Calculated properties

According to HISS, the (010) surface of Sc2ZrCoCu2Al3 (Amm2) (11.3 Å film) has a calculated energy band gap of 0.00 eV.

At the HSE06 level, Ga$_{4}$N$_{2}$PAs(010) (Cm) (thickness t = 3.5 Å) shows a CBM depth below vacuum of 2.80 eV.

According to HSE06, a neutral Te antisite on the Se site (TeSe) (site 2 of 3) in CdHg$_{4}$Se$_{3}$Te$_{2}$ (Cm) (30-atom simulation cell, with respect to the elemental phases) (remark: doubtful: it includes the strain energy of another functional's geometry) has a formation energy of 0.08 eV.

At the r²SCAN level, a neutral Xe interstitial defect (Xe$_\text{i}$) in La$_{6}$P$_{3}$As$_{2}$Bi (C2/m) (36-atom simulation cell, with respect to the elemental phases) shows a formation energy of 5.64 eV.